CCSD(T)//ωB97X-D3(BJ) predicts that the gas-phase ion-pair formation e⁻ + C5Me5H → C9H13⁺ (SMILES CC1=C(C)C(C)=C(C)[CH]1) + CH3⁻ + e⁻ (parent molecule: pentamethylcyclopentadiene) (remark: not checked against measurements; a ground state's spin is unsure) has a thermodynamic energy threshold E_thr at 0 K of 10.15 eV.

r²SCAN+rVV10 predicts that the reaction N2H4 → NHNH2* + H* (dissociative adsorption) on monoclinic HfO2(-111), bare (1.31 nm² cell) has a position of the slab's highest filled level on the vacuum scale prior to the reaction step of -6.86 eV, a slab LUMO energy relative to vacuum before the reaction step of -2.34 eV and a surface-normal dipole of the simulation cell at the TS minus that of the surface before reaction (positive outwards) of 0.46 e Å.

DLPNO-CCSD(T)/CBS//B3LYP-D4 plus ωB97M-V/SMD solvation predicts that the aqueous cleavage of the Si-Si bond of SiF3-SiH2PH2 (a cluster model of phosphorus-doped silicon) by F⁻ (3 further explicit waters, etchant at 1 mol/L, associative path) (remark: this method missed its lab check; no saddle was found, so a constrained structure stands in for it) has a relative Gibbs energy of TS1 (Si-F formation, 25 °C, separated reactants taken as zero) of 29.8 kJ/mol.

r²SCAN+rVV10 predicts that antipolar orthorhombic (Pbca) ZrO2 with Y on 6.25% of the cation sites and V on 6.25% of the cation sites (stress-free, one quasi-random Zr28Y2V2O64 cell) has an ECN of Y of 6.8, an average length of bonds to Y of 2.264 Å, an ECN of Zr of 6.7, an average length of bonds to Zr of 2.145 Å, an ECN of V of 5.7 and an average length of bonds to V of 1.939 Å.

HSE06 ΔSCF on r²SCAN+rVV10 geometries predicts that a Si atom (bonded to N and 3 C) of intact adsorbed SiMe3(NMe2) on bare zinc-blende ZnS(110) (coverage 0.82 per nm²) (remark: not checked against measurements) has a Si 2p3/2 binding energy minus that of Si coordinated by one N and 3 C in gas-phase N-(trimethylsilyl)dimethylamine of 0.47 eV.

rev-vdW-DF2 gives c-CH(SiI2)CHCHCHCH adsorbed on HfSi(210) with Si termination (cell axes b < c < a) a total net Bader charge summed over the adsorbate atoms of -0.83 e, an adsorption-induced work function change at a coverage of one adsorbate per 1.07 nm² of -0.14 eV and a highest harmonic wavenumber of the adsorbate of 3136 cm-1.

transition-state theory on PBEsol with r²SCAN+rVV10's prefactor predicts that a single Sn atom adsorbed at the B step edge (triangular microfacet) of Ir(111) (remark: the same calculation in r2SCAN+rVV10 missed its lab check on barriers) has a Γ_hop per path on the terrace at 25 °C of 6.2e+09 s⁻¹, a Γ_hop per path on the terrace at 100 °C of 1.9e+10 s⁻¹ and a Γ_hop per path on the terrace at 250 °C of 6.5e+10 s⁻¹.

RPBE//r²SCAN+rVV10 gives the reaction H(surface) + HI(g) → I(surface) + H2(g) on Si(110), with one H on each top Si atom, after replacing 7.2 H per nm² by I (1.25 nm² cell) (remark: r2SCAN+rVV10 missed its lab check on metals; a rebuilt layer, which a real surface needn't reach) a mean energy of reaction for building up this coverage from zero of -0.24 eV and an average reaction energy from 4.8 per nm² to this coverage of -0.09 eV.

r²SCAN-D4/SMD//B3LYP-D4 with no outer waters gives the aqueous conversion of [Zn(C6H8N3O2)(H2O)3]⁺ (octahedral, singlet, ligand bound by 1 amine N, 1 carboxyl O and 1 ring N, protonated at ring N) to [Zn(C6H8N3O2)(H2O)2]⁺ (square pyramidal, singlet, ligand bound by 1 amine N, 1 carboxyl O and 1 ring N, protonated at ring N) (balanced by liquid water; ligand, in any protonation state: L-histidinate) (remark: not checked against measurements) a standard free energy change ΔG° at 25 °C of 4.0 kJ/mol.

LAK on r²SCAN geometries predicts that an O atom (bonded to 3 In and 1 Zn; 2.92 Å from the defect) at an O vacancy holding one H (charge -1; as H on metal; the missing O was bonded to 3 In and 1 Zn; nearest metals In at 2.1 Å, In at 2.1 Å, Zn at 2.2 Å, In at 2.6 Å and Zn at 3.7 Å) in amorphous In-Ga-Zn oxide (In:Ga:Zn = 10:1:1) (remark: such values missed their lab check; a learned potential made the glass; it may ionize in a larger cell; metals trap two of the electrons, and in HSE06 such forms are almost never as stable as charge +1) has a ¹⁷O NMR quadrupolar coupling parameter C_Q of 2.64 MHz.

r2SCAN predicts that an O atom (bonded to 1 Ga and 2 Zn; 2.89 Å from the defect) at an O vacancy with one H 2.2 Å away (charge -1; as H on metal; the missing O was bonded to 2 Ga and 2 Zn; the metals nearest to the vacant site are Ga at 1.4 Å, Ga at 1.6 Å, Zn at 2.1 Å, Zn at 2.6 Å and Zn at 2.7 Å) in amorphous GaZnO_x (Ga/Zn = 1/1) (remark: not checked against measurements; a learned potential made the glass; metals trap two of the electrons; without the cell's charged background, about 0.2 eV higher per unit of positive charge; with the core hole its sign may differ) has an initial-state ΔBE(O 1s) vs. the O mean in the defect-free film of -0.50 eV and a defect-induced initial-state shift in the O 1s binding energy of the same atom of -0.09 eV.

r2SCAN predicts that Ga on As's site in zinc-blende GaAs in F-43m (in its lowest form at each charge) (remark: the spin is unsure) has a transition level ε(0/-) measured from the VBM of 0.21 eV, a pressure coefficient of the (0/-1) charge transition level with respect to the valence band edge of -7 meV/GPa and a rate of change with pressure of EC − ET for the (0/-1) level of 118 meV/GPa.